Computed values

Cu substituting for Ag in AgBC4N4 [P-43m] (1 in 4) was studied in DFT (r2SCAN), where its substitution energy equals -0.89 eV. Within DFT-PBEsol, TaW2MoGe8 [Pm] is found to have an a-axis lattice constant of 4.747 Å, a unit-cell parameter b of 4.691 Å and a lattice constant c of 8.161 Å. A neutral Co vacancy in Co4PtNi4 [I4/mmm] (27-atom cell, from the pure elements) was studied in BEEF-vdW (remark: doubtful: it includes the strain energy of another functional's geometry), where its energy of formation equals 1.54 eV. Within DFT (LDA), InAl3N2As2 (11-20) [P3m1] (d_slab = 5.5 Å) is found to have an E_vac − E_VBM of 5.22 eV.